GGA-PBEsol predicts that monoclinic AlGaInN3(001) (P21, no. 4) (9.8 Å film) has a computed smallest direct gap of 1.621 eV.
GGA-PBEsol predicts that trigonal YBiO3(11-20) (P3m1, no. 156) (7.5 Å film) (remark: doubtful: it includes the strain energy of another functional's geometry) has a surface energy of 0.60 J/m2.
GGA-PBE gives Li4GeS4 (Cmcm) a static dielectric constant of 8.6.
r²SCAN predicts that a Si dopant on an As site (site 1 of 2) in trigonal Rb3As5O9 (P31m, no. 157) (1 in 10) has a computed widest gap near the Fermi level of 2.333 eV and a computed gap between filled and empty levels of 2.333 eV.
PET-OMat-S+D3(BJ) (machine-learned potential) gives trigonal PbSiC2(11-20) (P3m1, no. 156) (5.1 Å film) a surface energy of 1.15 J/m2.
revPBE gives tetragonal CoTa2(101) (I4/mcm, no. 140) (5.8 Å film) a density of states within about 0.2 eV of the Fermi level of 1.254 states/eV per atom.
DFT-LDA gives tetragonal Al4GaAs5(100) (I-4, no. 82) (18.0 Å film) (remark: doubtful: it includes the strain energy of another functional's geometry) a surface energy of 1.39 J/m2.
DFT-LDA gives tetragonal GaNi2FeN (P4/mmm, no. 123) a density of states within about 0.4 eV of the Fermi level of 0.555 states/eV per atom, a spin polarisation near the Fermi level of -5.49 % and a largest spin moment on one atom of 1.774 μB.
PBE+D3(BJ) gives the neutral Cu interstitial in trigonal MoW3S5Se3 (P3m1, no. 156) (36-atom cell) a computed widest gap near the Fermi level of 0.327 eV and a computed gap between filled and empty levels of 0.000 eV.
DFT-LDA predicts that a sheet of MnZnBr4 (P2/m) (2 layers) has a largest spin moment on one atom of 4.256 μB.
r2SCAN+D3(BJ)-ATM predicts that cubic Ta3ZrC4 (Pm-3m, no. 221) (remark: doubtful) has a density of states within about 0.4 eV of the Fermi level of 0.312 states/eV per atom.
PET-MAD-S 1.6 (machine-learned potential) predicts that the (010) surface of InGa2Sb3 (Imm2) (6.7 Å film) has a surface energy of 0.55 J/m2.
DFT-LDA predicts that cubic NbC(110) (F-43m, no. 216) (3.4 Å film) has a surface energy of 2.54 J/m2. Experimentally, NbC (Fm-3m) has a mean surface energy of 2.35 J/m².
PET-OMat-S (machine-learned potential) predicts that rhombohedral AlB4As5(11-20) (R3m, no. 160) (3.5 Å film) has a surface energy of 0.70 J/m2.
GGA-PBEsol predicts that monoclinic GeSiO4(001) (C2, no. 5) (12.7 Å film) has an electron affinity of 5.09 eV.
GGA-PBE gives a Cd dopant on an In site (site 2 of 2) in monoclinic AlGa3In2P6 (Cm, no. 8) (16.7% Cd) a computed widest gap near the Fermi level of 0.792 eV and a computed gap between filled and empty levels of 0.000 eV.